Calculated properties

double perovskite Ba2MgWO6 (Fm-3m)
functional: optB88-vdW
theoretical lowest direct bandgap: 2.94 eV